DFT results

Calculations on the (11-20) surface of KGdS2 (R-3m) (6.1 Å film) with r2SCAN yield a CBM depth below vacuum of 2.49 eV.

With PBEsol, we obtain for the (11-20) surface of CsClF6 (R-3) (15.8 Å film) a CBM depth below vacuum of 4.66 eV.

With SG4, we obtain for a free-standing 2D crystal of trigonal AlSCl (#156) (2L) (remark: doubtful) a CBM depth below vacuum of 5.60 eV.

Calculations on a (11-20) slab of rhombohedral CdGaSbTe (#160) (4.4 Å thin film) with PBEsol yield a CBM depth below vacuum of 3.64 eV.

Calculations on the (100) surface of SrO2 (Cmcm) (7.7 Å film) with EV93 yield a CBM depth below vacuum of 1.63 eV.

Calculations on a (110) slab of tetragonal ordered Mg0.5Zn0.5S (#122) (7.8 Å thin film) with r2SCAN yield a CBM depth below vacuum of 3.03 eV.

With r2SCAN, we obtain for a (010) slab of orthorhombic lithium cyanide (LiCN) (#62) (9.1 Å thin film) a CBM depth below vacuum of 1.80 eV.

Calculations on a (11-20) slab of trigonal MgCd2STe2 (#156) (4.4 Å thin film) with LDA yield a CBM depth below vacuum of 3.56 eV.

Calculations on a (11-20) slab of rhombohedral MgCd3S2Se2 (#160) (4.2 Å thin film) with PBEsol yield a CBM depth below vacuum of 3.73 eV.

With r2SCAN+rVV10, we obtain for the (110) surface of ZrPbO4 (I41/a) (3.7 Å film) a CBM depth below vacuum of 5.63 eV.

Calculations on a free-standing 2D crystal of rhombohedral uranyl fluoride (UO2F2) (#166) (4L) with LDA+SOC yield a CBM depth below vacuum of 7.06 eV.

With SG4, we obtain for a (11-20) slab of hexagonal Ba2AuCuAs2 (#187) (4.4 Å thin film) a CBM depth below vacuum of 2.07 eV.